Computed values

With r2SCAN, we obtain for an added fluorine atom in amorphous Ta36Si14N50 (one supercell, lowest-energy site, Ta at 2.14 and 2.21 Å and N at 2.57 Å, without ZPE) (remark: not checked against measurements; a most stable site has a host atom moved to another place, and a lower one may have been missed; a learned potential made the glass) a solution energy at the most stable site (per atom, from F2 gas) of -4.27 eV.
Calculations on an O atom (bonded to 3 In; 2.93 Å from the defect) at an O vacancy holding one H (charge -1; as H on metal; the missing O was bonded to 2 In and 1 Ga; nearest metals In at 1.6 Å, In at 2.1 Å, Ga at 2.4 Å, Zn at 3.6 Å and In at 3.9 Å) in amorphous mixed oxide of indium, gallium and zinc in the atomic proportions 10:1:1 with r2SCAN (remark: not checked against measurements; a learned potential made the glass; it may ionize in a larger cell; metals trap two of the electrons, and in HSE06 such forms are almost never as stable as charge +1; without the cell's charged background, about 0.2 eV higher per unit of positive charge; with the core hole its sign may differ) yield an initial-state O 1s binding-energy shift (relative to its element's mean in the defect-free film) of 0.09 eV and an initial-state O 1s binding-energy shift (relative to the same atom without the defect) of -0.01 eV.